DFT results

r2SCAN+D4 predicts that the LaBiO2Se(010) surface in No. 11 (t_film = 8.1 Å) has a surface energy σ of 0.7 J/m2.
PET-OMat-S+D3(BJ) (machine-learned potential) predicts that a neutral gallium antisite on the indium site in ordered In0.2Ga0.2Al0.6N in No. 44 (50-atom supercell, referenced to the pure elements) has a defect formation energy of -1.3 eV.
HISS gives NbAu5 in No. 10 a V/N of 17 A^3/atom.
DFT-PBEsol gives P substituting for S (site 2 of 3) in Sc6SeS5 in C2/m (1 in 20) a substitution energy E_sub of 0.6 eV.
DFT-HSE06 gives a slab cut parallel to the (100) plane of SrMnSi (thickness ≈ 10 Å, indices referred to the ordered cell, La substituted for the outermost Sr) an average DOS within approximately ±0.2 eV of the Fermi level of 0.363 states/eV per atom, a spin polarization near the Fermi level of -18.77 % and a maximum site-projected spin moment of 3.322 Bohr magnetons.
DFT-PBEsol gives a europium-on-strontium substitution in Sr2Ag4ZnSn3 in No. 21 (1/6 substitution) an a-axis length of 6.460 Å, a unit cell dimension b of 6.486 Å, a cell parameter along the c axis of 11.26 Å, an average distance from the dopant site to its 16 nearest neighbors of 3.551 Å and a change in cell volume per atom of -0.676 %.
r2SCAN+D3(BJ) predicts that a sheet of Hf2TaSe3Te3 in Cm (2 layers) has an average nearest-neighbor distance ⟨d_NN⟩ of 2.694 Å, an out-of-plane distance between the outermost atoms of 10.28 Å and a mean interlayer spacing ⟨d⟩ of 6.638 Å.
DFT-PBEsol gives Hf substituting for Sc (5-fold site) in Sc2V2GeSi in P4mm (25% Hf) an a-axis length of 3.692 Å, a cell parameter along the c axis of 7.117 Å, an average distance from the dopant site to its 5 nearest neighbors of 2.731 Å and a change in cell volume per atom of -1.061 %.
DFT-HSE06 predicts that a cobalt-on-platinum substitution (next to 3 Al and 6 Hf) in HfPtAl in No. 189 (1/9 substitution) has an average DOS within approximately ±0.4 eV of the Fermi level of 0.210 states/eV per atom.
DFT-HSE06 gives the Ga3N2P(100) surface in No. 44 (t_film = 5.1 Å) a surface energy σ of 1.2 J/m2.
DFT-PBEsol gives a tantalum-on-zinc substitution in zinc-blende ZnS in No. 216 (1/27 substitution) (remark: doubtful: the moment doesn't fit the electron count, so bands are partly filled on this k-mesh) a net magnetic moment of the simulation cell (spin only) of 2.75 Bohr magnetons and a maximum site-projected spin moment of 1.176 Bohr magnetons.
WC predicts that a neutral As interstitial in GaAl5As6 in P2 (24-atom cell) has a computed E_LUMO − E_HOMO of 0.000 eV.